First-principles data

r²SCAN predicts that PbHg2MgTeS3 [P1] (remark: doubtful: the cell and its end members may not have kept one structure) has a mixing enthalpy with respect to I-4 PbHg2MgTe4 and I-4 PbHg2MgS4 of -16.92 meV/atom.
PET-OMat-S+D3(BJ) (machine-learned potential) predicts that CrP2 (chromium diphosphide) [P-6m2] has a volume per atom of 13.7 Å3/atom.
HSE12s predicts that YAgZnAl2 [I4mm] has a near-Fermi-level density of states (DOS, window half-width ≈ 0.2 eV) of 0.364 states/eV per atom.
HSE12+SOC predicts that Cd4ZnGa [P4/mmm] has a near-Fermi-level density of states (DOS, window half-width ≈ 0.2 eV) of 0.279 states/eV per atom.